{"compound": "Ag4Ga4S6TeSe", "space_group": "No. 1", "method": "PBE", "electron effective mass [electron masses]": 0.11}
{"compound": "In2Al5GaAs8", "space_group": "No. 44", "method": "PBEsol", "electron effective mass [electron masses]": 0.09}
{"compound": "HfZrGe2O8", "space_group": "No. 119", "method": "PBE", "electron effective mass [electron masses]": 0.49}
{"compound": "MgCl2", "space_group": "No. 33", "method": "PBEsol", "electron effective mass [electron masses]": 0.45}
{"compound": "CuInW2O8", "space_group": "No. 15", "method": "r2SCAN", "electron effective mass [electron masses]": 1.55}
{"compound": "K2La2Si3CO12", "space_group": "Pm", "method": "PBEsol", "electron effective mass [electron masses]": 0.70}
{"compound": "KAgIn2Se4", "space_group": "No. 82", "method": "PW91", "electron effective mass [electron masses]": 0.12}
{"compound": "Hg2Al3InTe8", "space_group": "No. 5", "method": "PBEsol+D3", "electron effective mass [electron masses]": 0.19}